Simulation summary

crystal & space group & system & theory & result \\
\hline
Rh2Sn & Pnma & (001) surface, 16.0 Å film & optB86b-vdW & DOS near E_F (about ±0.2 eV) 0.891 states/eV per atom \\
AlCoCuTa & P4mm & - & TASK & DOS near E_F (about ±0.2 eV) 0.534 states/eV per atom; mean Fermi velocity ⟨v_F⟩ 3.998 10⁵ m/s \\